Compound & Space group & Case & Functional & Remark & Energy of substitution [eV] \\
\hline
Hf2Nb2WC5 & No. 160 & Si at the C position (next to 6 Hf), 1 out of 20 & DFT-r2SCAN & doubtful & 4.08 \\
Ge6C & No. 12 & As at the Ge position (site 5 of 6), 1 out of 24 & optB88-vdW & doubtful: it includes the strain energy of another functional's geometry & 0.22 \\